Computed values

DFT (r2SCAN) gives Ir3Be2Si [P-3m1, trigonal] an atomic volume of 11.5 Å³/atom. DFT (r2SCAN) predicts that Ho2ScOs7B2 [R3m, rhombohedral] (remark: 4f moments left out) has a magnetization M of 0.00 μ_B/atom. r2SCAN+rVV10 gives a (20-1)-oriented CsSc3S5 surface [C2/m, monoclinic] an E_surf of 0.54 J/m^2. DFT (r2SCAN) predicts that LiHoS2 [R-3m, rhombohedral] has a modulus of rigidity (G) of 32 GPa and an E-modulus of 81 GPa. r2SCAN+rVV10 gives GeSiO4 [P3121] a stabilisation energy of the self-trapped hole relative to the delocalised hole of 0.79 eV and an ε_STH − ε_VBM of 2.06 eV. DFT (r2SCAN) predicts that a (011)-oriented Y2CoRuGa2 surface [Pmc21, orthorhombic] has a r2SCAN E_ads(N2, molecular) of -1.54 eV. DFT (r2SCAN) predicts that Sc2GeS4 [Pnma] has an enthalpy of formation of -1.58 eV/atom. HSE06, as a correction to r2SCAN+rVV10 predicts that a (221)-oriented NaLi5MgTe4 surface [C2/c, monoclinic] (against: InP) has an ionization energy I from DFT-HSE06 of 5.04 eV and a HSE06 electron affinity of 1.68 eV. DFT (r2SCAN) predicts that MgVO2 [P2/c] has a volumetric mass density of 4.67 g/cm3, a decomposition energy ΔEd (compound minus competing phases) of 20 meV/atom and a cohesive energy (E_coh) of 5.61 eV/atom. r2SCAN+rVV10 gives AgBi2Te4 [C2/m, monoclinic] an enthalpy of formation of -0.14 eV/atom. r2SCAN+U+rVV10 predicts that Cu2HgO4 [I41/a] has a bulk modulus B0 of 149 GPa. DFT (r2SCAN) gives Ti4MoSe4 [I4/m, tetragonal] an enthalpy of formation of -1.12 eV/atom.